Computed values

Formula; Space group; System; Method; Remark; Defect formation energy [eV]
tetragonal AlAu; P4/nmm; neutral Au vacancy, 32-atom cell, Al-rich; r2SCAN+SOC; doubtful: it includes the strain energy of another functional's geometry; 0.6
tetragonal hafnium silicate; I4₁/amd; neutral O vacancy, 36-atom cell, from the pure elements; GGA-PBEsol; -; 5.8
InGa2Al2N5; Imm2; neutral Ga-on-Al antisite, 30-atom cell, from the pure elements; r2SCAN+rVV10; -; 1.9
tetragonal Mo₄W₃; I4/mmm; neutral W vacancy (next to 4 Mo and 4 W), 35-atom cell, W-rich; r2SCAN+SOC; -; 3.4